{"formula": "CsBrF2", "sg": "#166", "xc": "LDA", "mean electronic dielectric constant ε∞": 2.729, "direction-averaged n(0)": 1.652, "Δn (ne − no)": 0.217}
{"formula": "ordered Cs0.25K0.5Li0.25Cl", "sg": "#65", "xc": "r2SCAN", "mean electronic dielectric constant ε∞": 2.433, "direction-averaged n(0)": 1.560}
{"formula": "GaSbTeO6", "sg": "#149", "xc": "PBEsol", "remark": "doubtful", "mean electronic dielectric constant ε∞": 5.067, "direction-averaged n(0)": 2.251}
{"formula": "LiNbO3-type lithium metatantalate", "xc": "r2SCAN+D3(BJ)-ATM", "mean electronic dielectric constant ε∞": 4.637, "direction-averaged n(0)": 2.153, "Δn (ne − no)": 0.011, "experiment": "electronic permittivity = 4.497 (single crystal, in the basal plane, 300 K, polarized infrared reflectivity), refractive index = 2.176 (trigonal, at 633 nm), size of the birefringence = 0.002 (stoichiometric, negative sign)"}
{"formula": "AlGaP2O8", "sg": "C2", "xc": "AM05", "mean electronic dielectric constant ε∞": 2.370, "direction-averaged n(0)": 1.540}
{"formula": "ordered Cs0.5Rb0.5AuClF2", "sg": "#8", "xc": "r2SCAN", "mean electronic dielectric constant ε∞": 2.549, "direction-averaged n(0)": 1.597}
{"formula": "Zn2SnGe2O8", "sg": "#12", "xc": "PBEsol", "mean electronic dielectric constant ε∞": 4.275, "direction-averaged n(0)": 2.068}
{"formula": "Cs2KLaI6", "sg": "#225", "xc": "SG4", "mean electronic dielectric constant ε∞": 3.163, "direction-averaged n(0)": 1.778, "Δn (ne − no)": 0.000}
{"formula": "CsRb2InBr4", "sg": "#10", "case": "uniaxial strain ε = +3.6% along [010]", "xc": "PBEsol", "mean electronic dielectric constant ε∞": 3.155, "direction-averaged n(0)": 1.776}
{"formula": "ZnGa2SeSTe2", "sg": "P1", "case": "-2% biaxial strain in the (100) plane", "xc": "PBEsol", "remark": "doubtful", "mean electronic dielectric constant ε∞": 9.345, "direction-averaged n(0)": 3.057}
{"formula": "Ca2PoTe", "sg": "#123", "xc": "r2SCAN", "mean electronic dielectric constant ε∞": 6.311, "direction-averaged n(0)": 2.512}
{"formula": "ScGe2SbSe5", "sg": "#8", "xc": "PBEsol", "remark": "doubtful", "mean electronic dielectric constant ε∞": 27.20, "direction-averaged n(0)": 5.215}
{"formula": "CsAcTe2", "sg": "#166", "xc": "r2SCAN+D3(BJ)-ATM", "mean electronic dielectric constant ε∞": 5.003, "direction-averaged n(0)": 2.237, "Δn (ne − no)": -0.221}
{"formula": "Sr2PdO4", "sg": "#65", "xc": "PBEsol", "remark": "doubtful", "mean electronic dielectric constant ε∞": 4.868, "direction-averaged n(0)": 2.206}
{"formula": "Cd2AlPO2", "sg": "#36", "xc": "r2SCAN", "remark": "doubtful", "mean electronic dielectric constant ε∞": 6.263, "direction-averaged n(0)": 2.503}
{"formula": "K2YBiSeS3", "sg": "Pm", "xc": "r2SCAN", "mean electronic dielectric constant ε∞": 5.636, "direction-averaged n(0)": 2.374}